PET-OMAD-S+D3(BJ) (machine-learned potential) predicts that RbZnSbCl₆ (P312) (remark: without LO-TO splitting) has an ω_max(Γ) of 258 cm⁻¹.
DD-RSH-CAM predicts that BaCaSe₂ (P6₃/mmc) (at the lattice parameters of BaCaS₂) has a calculated smallest direct gap of 3.633 eV.
LDA predicts that SnWS₃Se (P3m1) has an electronic density of states near the Fermi level (within about 0.2 eV) of 0.290 states/eV per atom.
r2SCAN predicts that MgLaPt₂Al₂ (P3̄m1) has an electronic density of states near the Fermi level (within about 0.2 eV) of 0.554 states/eV per atom, an intraband plasma frequency ω_p (isotropic average) of 4.534 eV, a ħω_p,ab of 5.263 eV, a c-axis unscreened plasma energy of 2.506 eV, a ρ_0λ averaged over transport directions of 14.52 10⁻¹⁶ Ω m² and a basal-plane ρλ of 11.39 10⁻¹⁶ Ω m².
AM05 predicts that Pt₂B (P6₃/mmc) has a ΔE_f of -0.2 eV atom⁻¹.
r2SCAN gives NbRu₂ (P6₃/mmc) (at the lattice parameters of MoRu₂) an electronic density of states near the Fermi level (within about 0.2 eV) of 0.930 states/eV per atom, an intraband plasma frequency ω_p (isotropic average) of 6.268 eV, a ħω_p,ab of 6.645 eV, a c-axis unscreened plasma energy of 5.435 eV, a ρ_0λ averaged over transport directions of 6.452 10⁻¹⁶ Ω m² and a basal-plane ρλ of 5.704 10⁻¹⁶ Ω m².
B1WC predicts that Mg₂CdZnSe₄ (R3m) has a calculated energy gap of 1.1 eV.
Stillinger-Weber (force field) predicts that CdZn₃S₄ (R3m) (pressurized to 0.5 GPa) (remark: without LO-TO splitting) has an ω_max(Γ) of 463 cm⁻¹.